DFT results

GaSiO3 (P-31m), +2.25% [1-100]/[0001] shear strain
functional: r2SCAN
hole eff. mass (directional harmonic avg.): 0.604 mₑ
elastic strain energy: 0.679 meV/atom
shearing stress: 0.962 GPa

MgCd3Zn2Se6 (Cm), biaxially strained by -1% in the (001) plane
functional: HSE06
theoretical min. direct gap: 1.971 eV